Si(001)-2×1 with adsorbed H on all spectator sites, band of the symmetric Si-H stretch of SiH2 bonded to Cl and Ge (one mode per cell) at the reacting site after the step SiH2Cl2(g) → SiH2Cl* + Cl* (at the two atoms of one dimer (bare Si and bare Ge)), 2.4 nm² cell / r²SCAN+rVV10 (remark: not checked against measurements; this method's intensities are noisy on Si and Ge, and weak ones by twofold or more; the product may have lower forms) / I<sub>IR</sub> per cell (E ⊥ surface): 0.2 km/mol
a-SiO<sub>2</sub> with 4.1 surface OH sites per nm², band of the Si-O stretch of OH bonded to Si (the 2nd highest in wavenumber of 3 such; one mode per cell) at the reacting site after the step O-SiHCl2* + H2O → O-SiHCl(OH)* + HCl (earlier: SiHCl3 binds at O-H and loses Cl as HCl), 1.5 nm² cell / rev-vdW-DF2 (remark: not checked against measurements; one small patch, and a learned potential made the glass; the product may have lower forms) / I<sub>IR</sub> per cell (E ⊥ surface): 39 km/mol
hydroxylated m-HfO<sub>2</sub>(-111) with 2.3 terminal and 2.3 bridging OH groups per nm², band of the bend of OH bonded to two Hf (mixed with the antisymmetric Hf-O stretch of O bonded to three Hf; the 3rd highest in wavenumber of 5 such; one mode per cell) at the reacting site after the step O-HfCl3* + H2O → O-HfCl2(OH)* + HCl (earlier: HfCl4 binds at O-H and loses Cl as HCl), 1.3 nm² cell / DFT-PBEsol (remark: not checked against measurements; the product may have lower forms; rough, from few k-points) / per-cell infrared absorption intensity summed over x and y in the surface plane: 360 km/mol
β-Si3N4(0001) with 6.0 Si-H and 6.0 NH per nm², band of the bend of SiH bonded to three N (mixed with the antisymmetric Si-N stretch of NH bonded to two Si; the higher in wavenumber of 2 such; 3 modes per cell), 1.5 nm² cell / r²SCAN+rVV10 (remark: not checked against measurements; less sure, as it couples to atoms that were held) / I<sub>IR</sub> per cell (E ⊥ surface): 40 km/mol